Simulation summary

[r2SCAN+rVV10] Sr₄FeSbO₈ [Cmmm], arsenic dopant on an oxygen site (next to 1 Fe), on 1 of 16 sublattice sites (remark: not the ground state): net spin moment of the cell = 9 μB, largest spin moment on one atom = 3.961 μB
[hybrid DFT (HSE06)] VCoSi [R-3m], Mn substituting for Co (next to 2 Si and 6 V), 25% Mn: theoretical gap between filled and empty levels = 0.000 eV
[hybrid DFT (HSE06)] AlBAs₂(100) [P-4m2], d_slab = 16.4 Å: ionization energy = 5.08 eV
[hybrid DFT (HSE06)] Pt4NiCu4 [I4/mmm], (001) surface, 7.3 Å film: work function = 5.00 eV
[vdW-DF-C09] CuAl₂AsSe₂ [F222]: volume = 22.5 Å³ per atom
[MACE-MPA-0 (machine-learned potential)] zinc-blende InSb [F-43m], zirconium dopant on an indium site, on 1 of 16 sublattice sites: substitution energy = 0.54 eV
[hybrid DFT (HSE06)] TaNb₃As₂P₂(010) [Cm], d_slab = 8.4 Å: theoretical band gap = 0.00 eV
[r2SCAN+D3(BJ)] La2RuPt3As4 [P-4m2], neutral Pt vacancy (5-fold site), 30-atom cell: density of states within about 0.4 eV of the Fermi level = 0.520 states/eV per atom
[DFT (LDA)] Mg₂Sc₂Co(001) [I4/mmm], d_slab = 10.0 Å: density of states within about 0.2 eV of the Fermi level = 0.742 states/eV per atom, largest spin moment on one atom = 0.000 μB
[HISS] perovskite LaNiO₃ [R-3c], scandium dopant on a nickel site, Sc doping level: 12.5% (remark: doubtful: the cell isn't fully relaxed): density of states within about 0.4 eV of the Fermi level = 0.070 states/eV per atom, spin polarisation near the Fermi level = 100 %, net spin moment of the cell = 7 μB, largest spin moment on one atom = 1.606 μB
[r2SCAN+rVV10] Sn2Pt2S3Se5 [P3m1], neutral Pt vacancy (next to 6 Se), 48-atom cell: mean outward shift of the defect site's first shell of neighbours = -0.172 Å, largest shift of a host atom = 0.335 Å
[r2SCAN+SOC] Ta₂Mo(100) [C2/m], d_slab = 8.0 Å: density of states within about 0.2 eV of the Fermi level = 1.041 states/eV per atom
[optB88-vdW] La₃N₂S(11-20) [P-3m1], d_slab = 5.7 Å: density of states within about 0.2 eV of the Fermi level = 0.534 states/eV per atom
[DFT (LDA)] cherepanovite (RhAs), (100) slab, d_slab = 8.4 Å: density of states within about 0.2 eV of the Fermi level = 0.654 states/eV per atom
[r2SCAN+D3(BJ)] TaSn₂S₃Se₃ [P3m1], tellurium dopant on a selenium site (site 1 of 3), on 1 of 12 sublattice sites: lattice constant a = 3.653 Å, lattice constant c = 18.36 Å, mean distance from the doped site to its 3 nearest neighbours = 2.834 Å, change in volume per atom = 1.294 %
[N12] arsenopyrite-type IrN₂: formation energy = 0.50 eV per atom